ωB97X-D3(BJ) run on gaseous InH2(AsH3)⁻, singlet, anion of: (arsine)dihydridoindium finished: zero-point vibrational energy (ZPVE) = 0.873 eV, lowest normal-mode frequency (harmonic) = 65 cm⁻¹, highest harmonic frequency = 2262 cm⁻¹
r2SCAN+rVV10 run on wurtzite AlN with Sc on 4.17% of the cation sites, stress-free, one quasi-random Al46Sc2N48 cell, uniform polarization reversal through the layered hexagonal structure finished: volume per cation site (TS) = 19.90 Å3, c/a ratio at the transition state = 1.305, computed energy band gap (at the transition state) = 3.83 eV
B2GP-PLYP-D3(BJ)//ωB97X-D3(BJ) run on gas-phase electron-impact dissociative ionization RhBr(CO)3 + e⁻ → CO⁺ + RhBr(CO)2 + 2e⁻ (remark: not checked against measurements) finished: thermochemical reaction threshold ΔE(0 K) = 15.48 eV
rev-vdW-DF2 run on AlMe3 adsorbed on Co(0001), with a full layer of H in fcc hollows, coverage 1.19 per nm², intact (remark: not checked against measurements; counts from the monomer, though the vapour can be largely dimers) finished: energy of adsorption, negative when adsorption is favorable = -0.50 eV
HSE06 on r2SCAN+rVV10 geometries run on a free-standing (001) film of 6 cation layers cut from polar orthorhombic (Pca21) HfO2, polar axis c, with 2 HF taken up on each face per 26 Å² cell, faces named by its polarization as cut (remark: not checked against measurements; the film left that phase as it relaxed, and what it became depends on the search; sensitive to the arrangement of H; the k-mesh can miss a band edge) finished: IE (positive polar face) = 7.51 eV, ionisation potential at the negatively polarised face = 7.16 eV, EA (positive polar face) = 1.67 eV, Eea (negatively polarised face) = 1.31 eV, computed energy band gap (counting any surface states) = 5.84 eV
DFT-r2SCAN run on amorphous InGaZnO4 quenched at 3 K/ps, Ga atom (bonded to 4 O; 3.69 Å from the defect) at an O vacancy (charge 0; the missing O was bonded to 1 In, 1 Ga and 2 Zn; nearest metals Ga at 1.7 Å, Zn at 1.7 Å, In at 2.6 Å, Zn at 2.8 Å and Ga at 3.7 Å) (remark: such values missed their lab check; a learned potential made the glass) finished: nuclear quadrupole coupling constant C_Q of ⁷¹Ga = 5.4 MHz, electric field gradient asymmetry parameter = 0.62
r2SCAN on HSE06 geometries run on 4H-SiC, W interstitial defect (W_i), 4H polytype, charge +1, spin 1/2, about C3v symmetry, nucleus: C with 4 Si at 1.88 to 2.00 Å and 1 W at 2.31 Å, 2.31 Å from the atom with the most spin, mean of 3 alike (remark: in a test radical the isotropic part was over 25% off the all-electron value) finished: isotropic ¹³C hyperfine coupling constant = -5.05 MHz, axial component b of the carbon-13 hyperfine tensor (A∥ = a + 2b) = 0.29 MHz
dielectric-dependent r2SCAN hybrid on r2SCAN geometries run on Si [Fd-3m, no. 227], tantalum interstitial at the Lomer edge dislocation, Burgers vector 1/2⟨110⟩, line along ⟨110⟩, glide plane (001), core structure: 5/7 ring, one defect per 15.4 Å of line (remark: the same calculation in r2SCAN missed its lab check; the crystal between the cell's cores is strongly sheared) finished: Eb to the dislocation (Eb > 0 attractive), EF at midgap, q_core = -1, q_bulk = 0 = 1.42 eV
DFT-r2SCAN run on Co at the (10-12)[1-210] symmetric tilt boundary in hexagonal close-packed Ru, substitutional at Ru site, 2.92 solute atoms/nm² (remark: the functionals differ on the solute's moment) finished: μ(Co solute) = 1.49 Bohr magnetons
ωB97M-V//ωB97X-D3(BJ) run on the gas-phase dissociation SiMe(OMe)⁺ → SiMe + OCH3⁺ (rearranged) (remark: not checked against measurements) finished: dissociation energy at 0 K = 3.98 eV
rev-vdW-DF2 run on MoHO2Br* + H* → MoO2Br* + H2* step on the (110) surface of Mo finished: transition-state Mo–H bond length for the bond being broken = 3.01 angstrom, TS distance of the nascent H–H bond = 0.97 angstrom, imaginary frequency of the transition state (magnitude, rigid slab) = 355 cm⁻¹, total net Bader charge of the adsorbed species in the TS geometry = -2.22 e, ΔZPE‡ (forward) = -0.06 eV
ωB97M-V/C-PCM//B3LYP-D4 run on the aqueous oxidation of the Si-C bond of Si(OH)3-CH3 (a cluster model of a low-k organosilicate) by HO2⁻, 3 further explicit waters, etchant at 1 mol/L, multistep oxidation (remark: this method missed its lab check) finished: Gibbs free energy of the reactant complex relative to the separated reactants at 25 °C = -14.6 kJ mol⁻¹, Gibbs free energy of the first transition state (Si-O bond formation) relative to the separated reactants at 25 °C = 26.3 kJ mol⁻¹, ΔG(separated reactants → intermediate adduct) at 25 °C = 22.0 kJ mol⁻¹, G(product complex) − G(separated reactants) at 25 °C = -339.1 kJ mol⁻¹